1. Fe1 O5 Pd1 Sb1 (No. 4): r2SCAN+U+rVV10 mean atomic volume 11.3 Å³/atom
2. Al3 Rh4 Ti1 (No. 123): r²SCAN mass density 8.24 g/cm^3, ΔE vs. competing phases 11 meV per atom, cohesive energy 5.76 eV atom⁻¹, D(E_F) 0.51 per eV per atom
3. Fe2 Ga1 Ge1 Mn4 (No. 38): r²SCAN mean atomic volume 13.0 Å³/atom
4. Cr3 Po1 Te3 (No. 8): r²SCAN mass density 6.93 g/cm^3, ΔE vs. competing phases 0 meV per atom, cohesive energy 3.17 eV atom⁻¹, D(E_F) 0.31 per eV per atom
5. Al1 Fe1 Ga2 O6 (No. 187): r2SCAN+U ΔH_f -2.27 eV atom⁻¹
6. Mn1 Mo3 (No. 123), double counting: fixed, bands: r2scan, kelvin: 600: r2SCAN+DMFT at 600 K with a fixed double counting, paramagnetic DMFT gap in the paramagnetic phase 0.0 eV, largest PM-state long-lived site magnetic moment along one axis calculated with DMFT 0.91 μB, highest DMFT-calculated instantaneous local moment along the quantization axis 2.15 μB
7. F6 Fe1 Mo1 (No. 12): r2SCAN+U shear modulus 26 GPa, Young's modulus (Y) 60 GPa
8. Cr2Co4P3 (P-6): r²SCAN (remark: the magnetic order is undecided) μ_0M_s 0.00 T, magnitude of the spin polarization at the Fermi level 0.00 %, ferromagnetic stabilization energy relative to the lowest competing magnetic order -58 meV per magnetic atom
9. As1 Cu1 Mo1 S1 (No. 160): r2SCAN+rVV10 ΔH_f -0.41 eV atom⁻¹
10. Cu3 Na2 O4 (No. 12): r2SCAN+U shear modulus 35 GPa, Young's modulus (Y) 93 GPa
11. ScMoN2 (Fd-3m), no spin: r²SCAN ΔH_f -1.29 eV atom⁻¹
12. K3BSe3 (P21/m): r2SCAN+rVV10 ΔH_f -1.07 eV atom⁻¹
13. Cu2 Ru1 Sr3 (No. 193): r²SCAN mean atomic volume 31.0 Å³/atom
14. Cu2 Mo1 O3 (No. 11): r²SCAN mass density 5.79 g/cm^3, ΔE vs. competing phases 43 meV per atom, cohesive energy 5.00 eV atom⁻¹, D(E_F) 0.17 per eV per atom
15. As1 Co1 Ga1 Ni1 (No. 31), (120)-oriented surface: r²SCAN E_vac − E_F 4.76 eV
16. trivanadium pentoxide (No. 14): r2SCAN+U ΔH_f -2.51 eV atom⁻¹ [experiment: V3O5 (P2/c): formation enthalpy -1933 kJ/mol (298 K)]
17. Co1 Pd1 Sc1 Sn1 (No. 129): r²SCAN B_0 132 GPa
18. Ba4 F1 Mn2 O11 Sb1 Ta1 (No. 8): a test of r2SCAN's magnetic order (no splitting calculated) (remark: not an altermagnet) HSE06 mean altermagnetic band splitting 0.000 eV
19. Ba3 P3 Ru1 (No. 12): r²SCAN mass density 5.08 g/cm^3, ΔE vs. competing phases 110 meV per atom, cohesive energy 4.32 eV atom⁻¹, D(E_F) 0.17 per eV per atom
20. Fe2 Li1 Nb1 P2 (No. 11), double counting: fixed, bands: r2scan, kelvin: 600: r2SCAN+DMFT at 600 K with a fixed double counting minimum of the magnetic-ion character at the VBM and at the CBM (DMFT, 0 if gapless or if the gap is set by a wide band) 0.00 %
21. La1 N12 Na1 Sr4 Ti4 V2 (No. 99): PBEsol mean atomic volume 13.8 Å³/atom
22. Cs2 O7 Se2 (No. 1), gap: HSE06, wavelength: 589, thickness: 500: r2SCAN with independent particles and HSE06's gap, at long wavelengths zero-frequency IPA refractive index n(0) 1.61, Δn(ω→0) in the IPA 0.018
23. LaGaAl (P-6m2): r²SCAN mass density 5.29 g/cm^3, ΔE vs. competing phases -8 meV per atom, cohesive energy 4.15 eV atom⁻¹, D(E_F) 0.50 per eV per atom
24. cobalt monosilicide (No. 62): r²SCAN mean atomic volume 11.5 Å³/atom
25. Y3WN5 (R-3m): r²SCAN net magnetization 0.00 Bohr magnetons per atom
26. Ag1 Ca4 O5 (No. 12), double counting: following, bands: r2scan, kelvin: 600: r2SCAN+DMFT at 600 K relative spectral weight of the magnetic ions at the poorer edge of that gap 31 %
27. Co1 Mo1 Ni1 S4 (No. 5): r2SCAN+rVV10 mass density 5.20 g/cm^3, ΔE vs. competing phases 40 meV per atom, cohesive energy 4.71 eV atom⁻¹, D(E_F) 0.31 per eV per atom
28. N2 S1 Sr2 (No. 131): r²SCAN (remark: not an altermagnet) transport spin polarization for the optimal current direction 0.00 %, maximum altermagnetic spin splitting 0.00 eV, average altermagnetic spin splitting 0.000 eV
29. Cu5In2Ga3S10 (I-4): r²SCAN mean atomic volume 19.6 Å³/atom
30. Ag1 Cr1 O4 V1 (No. 2): r2SCAN+U net magnetization 0.29 Bohr magnetons per atom
31. In3 O4 (No. 166): r²SCAN net magnetization 0.00 Bohr magnetons per atom
32. Ag3 Sb3 Sc2 (No. 63): r2SCAN+rVV10 mass density 7.12 g/cm^3, ΔE vs. competing phases 25 meV per atom, cohesive energy 3.83 eV atom⁻¹, D(E_F) 0.23 per eV per atom